| formula | system | method | remark | calculated doped-minus-undoped band gap difference using the host-like band edges [eV] |
|---|---|---|---|---|
| GaAlAs$_2$ (P-4m2) with a substitutional Si concentration of 6.8×10²⁰/cm³ (3.12% of As lattice sites) | atomically ordered alloy, neutral dopants on a regular lattice, r2SCAN cell of the dopant-free crystal, SOC off | r2SCAN | the same calculation in HSE06 missed its lab check | -0.062 |
| InSb (space group F-43m) doped with 2.3×10²⁰ cm⁻³ Ge occupying 1.56% of the Sb sublattice | non-SOC calculation, ordered array of charge-neutral dopants, undoped r2SCAN+rVV10 cell parameters | r2SCAN | the same calculation in HSE06 missed its lab check | -0.019 |